Simulation summary

[r2SCAN on HSE06 geometries] diamond-cubic Ge (Fd-3m), Cu on Ge's site, at the measured lattice, charge -2, spin 1/2, about Cs symmetry, nucleus: Ge with 1 Cu at 2.35 Å and 3 Ge at 2.44 to 2.46 Å, with the most spin (remark: probably depends on the cell's size; sensitive to the k-mesh; the isotropic part lacks core polarization): isotropic ⁷³Ge hyperfine coupling a = -73.3 MHz, axial ⁷³Ge hyperfine coupling b (A∥ = a + 2b) = -8.34 MHz
[PBEsol on HSE06 geometries] argutite (GeO2), complex formed by the oxygen vacancy and an arsenic substitutional on germanium (V(O)–As(Ge)), charge 0, spin 1/2, about Cs symmetry, nucleus: Ge with 5 O at 1.87 to 1.96 Å, with the most spin (remark: this charge is never the stable one; the isotropic part lacks core polarization): isotropic ⁷³Ge hyperfine coupling a = -607 MHz, axial ⁷³Ge hyperfine coupling b (A∥ = a + 2b) = -9.40 MHz